DFT results

Crystal & Symmetry & Case & Theory & Result \\
\hline
molybdenum(V) oxide & C2/c & - & r2SCAN+U & theoretical density 5.58 g/cm³; total density of states (TDOS) at E$_F$ 0.179 per eV per atom \\
CoZrAs2O6 & I-42d & - & r2SCAN+U & atomic volume 16.4 Å³ per atom \\
CeHSe & P63/mmc & - & DFT (PBE) & magnetic moment 0.33 μB/atom \\
KIrS2 & R-3m & - & r2SCAN+rVV10 & atomic volume 19.7 Å³ per atom \\
Mg$_2$BaP$_2$ & P$\bar{3}$m1 & - & HSEsol & magnetic moment 0.00 μB/atom \\
CoMnSrSi$_2$ & P4/mmm & - & DFT (r2SCAN) & maximum local moment m$_{max}$ 3.51 μ_B; magnetisation μ$_{0M}$ 0.06 T; absolute value of the spin polarization at E$_F$ 18 %; energy by which FM order is favored over the best competing order -98 meV per magnetic atom \\
La$_2$TeF$_4$ & R$\bar{3}$m & - & r2SCAN+rVV10 & atomic volume 17.9 Å³ per atom \\
AuTe₂I & Pmma, #51 & - & DFT (PBE) & magnetic moment 0.00 μB/atom \\
ZnBaAs$_2$ & Imm2 & - & DFT (r2SCAN) & Debye sound velocity 2.54 km/s; maximum sound velocity over all directions 4.51 km/s; slowest speed of sound in any crystal direction 1.96 km/s; acoustic impedance Z (polycrystal) 22.9 MRayl; amorphous limit of the lattice thermal conductivity at 300 K from the Cahill model 0.53 W m-1 K-1 \\
MnCoF$_4$ & P2/m & - & r2SCAN+U & atomic volume 12.5 Å³ per atom \\
CdAgSi$_3$As$_5$ & P1 & - & DFT (r2SCAN) & atomic volume 22.9 Å³ per atom \\
CrVB & Cmcm & - & DFT (r2SCAN) & heat of formation -0.53 eV atom⁻¹ \\
MnFeO$_4$H & P2$_1$ & - & r2SCAN+U & largest altermagnetic splitting between spin-up and spin-down bands 0.42 eV; mean altermagnetic band splitting 0.091 eV; stabilization energy of the best altermagnetic state over the best non-altermagnetic state 13.3 meV per magnetic atom \\
Tl2AgFeF6 & P4/m & - & DFT (r2SCAN) & magnetization μ_0M (r2SCAN) 0.00 T \\
SnTiSe$_3$ & Pnma & gap: HSE06, wavelength: 589, thickness: 500 & r2SCAN+rVV10 with independent particles and HSE06's gap & ε$_∞$ (IPA) 14.52 \\
VFe$_4$CoO$_8$ & C2/m & - & DFT (r2SCAN) & magnetic moment 0.29 μB/atom \\
NaCr2O4 & Pnma & - & r2SCAN+U+rVV10 & magnetic moment 0.71 μB/atom \\
Hf$_2$LaRbO$_6$ & R3 & - & HSEsol & magnetic moment 0.00 μB/atom \\
Mo$_2$W$_4$Ta$_3$As & P4/nmm & - & DFT (r2SCAN) & magnetic moment 0.00 μB/atom \\
Cr$_2$RbAsTe$_2$ & P$\bar{6}$m2 & - & r2SCAN+rVV10 & heat of formation -0.61 eV atom⁻¹ \\
ZrCoP & Pnma & - & DFT (r2SCAN) & shear modulus 123.6 GPa; Young's modulus (Y) 309 GPa \\
MnNi$_4$Li$_3$O$_8$ & P1 & - & DFT (r2SCAN) & calculated E$_{gap}$ 0.27 eV \\
Pb$_2$O$_4$Te & C2/m & - & DFT (r2SCAN) & calculated E$_{gap}$ 2.59 eV \\
trizinc diarsenide & P4$_2$/nmc & - & HSE06 with spin-orbit coupling & minimum direct gap minus fundamental gap from HSE06 with spin-orbit coupling 0.00 eV; SOC-induced band gap narrowing (HSE06) 0.11 eV \\
Rb2Te & R-3 & - & an optimally tuned hybrid (PBE-based, with a spin-orbit correction) & calculated optimally tuned hybrid-functional separation between the lowest direct gap and the fundamental gap 0.00 eV \\
HfNF & P4/nmm & - & DFT (r2SCAN) & heat of formation -2.81 eV atom⁻¹ \\
Fe$_2$CaO$_2$Se$_2$ & P2$_1$/c & - & DFT (r2SCAN) & calculated E$_{gap}$ 1.29 eV \\
Hg$_3$Tl$_2$S$_4$ & C2/c & - & r2SCAN+rVV10 & shear modulus 12 GPa; Young's modulus (Y) 33 GPa \\
SrBaPI & P2$_1$/m & - & DFT (r2SCAN) & calculated smallest valence-to-conduction band separation at the same k-point 1.76 eV \\
AgGaCl4 & P-1 & - & rev-vdW-DF2 & atomic volume 27.4 Å³ per atom \\
ZnRuYH$_6$ & F$\bar{4}$3m & - & DFT (r2SCAN) & contribution of hydrogen s orbitals to the density of states at the Fermi level 0.097 per eV per atom of any kind \\
PbCs$_2$F$_6$ & Fm$\bar{3}$m & - & HSEsol & heat of formation -2.49 eV atom⁻¹ \\